First-principles data

formula & case & method & Wiberg bond order from Ta to the ligand's phosphoryl O & lowest Wiberg bond order from Ta to hydroxide & highest Wiberg bond order from Ta to hydroxide & Wiberg bond order from Ta to water \\
\hline
aqueous [Ta(HPO4)(OH)4(H2O)]⁻ ion & octahedral, singlet, ligand bound by 1 phosphoryl O, protonated at phosphoryl O; ligand, in any protonation state: phosphate & ωB97M-V/SMD//B3LYP-D4 with no outer waters & 0.68 & 0.72 & 0.93 & 0.31 \\